According to derived from a search for surface states (r²SCAN), Ba2 O5 U1 (space group C2/c, #15) (remark: may differ on a face or cut of like energy) has a surface band gap as a percentage of the bulk gap at the semi-local level of 97 %.